LaIn₂Sb₂ (space group Cmcm) by r2SCAN+rVV10 => heat of formation -0.62 eV per atom
C₃H₁₀Cl₂N₂Pd (space group Pbcm) by r2SCAN+rVV10 shifted to the HSE06 gap => optical absorption edge at 1 μm⁻¹ (direct transitions only) 4.46 eV, theoretical absorption threshold measured from the band-gap energy 1.18 eV, optical absorption edge at 10 μm⁻¹ (direct transitions only) 5.49 eV, direct absorption coefficient at 589 nm 0.00 per μm, ideal solar cell efficiency for a 0.5 μm thick absorber with direct absorption only 0.0 %
MoNi₅Pt₆ (space group Cmmm) by r2SCAN => worst-axis ρ0λ 12.9 ×10⁻¹⁶ Ω m², current spin polarization 13 %
CrV₄S₈ (space group P6₃/mmc) by r2SCAN => mean Bader basin volume V_Bader of Cr 9.7 Å^3, mean Bader basin volume V_Bader of V 9.2 Å^3, mean Bader basin volume V_Bader of S 20.8 Å^3